| compound | symmetry | theory | largest atomic moment [μB] | magnetisation [T] | lead of parallel spins over the best other order [meV per magnetic atom] |
|---|---|---|---|---|---|
| Ba2FeO3 | P21/c, monoclinic | r2SCAN+U | 3.18 | 0.00 | -5 |